[r2SCAN+rVV10] hydroxylated α-cristobalite SiO2(101) with 4.9 single silanols per nm², reaction O-H* + Y(MeCp)3 → O-Y(MeCp)2* + MeCpH (first ligand exchange), 1.63 nm² supercell: H-C distance at the transition state (a bond that the reaction forms) = 1.36 Å, Y-O distance at the transition state (a bond that the reaction forms) = 2.30 Å, O-H distance at the transition state (a bond that the reaction breaks) = 1.28 Å, Y-C distance at the transition state (a bond that the reaction breaks, shortest of 5) = 2.75 Å, Y-C distance at the transition state (a bond that the reaction breaks, longest of 5) = 3.06 Å, lower bound on the transition state's imaginary frequency = 1109 cm-1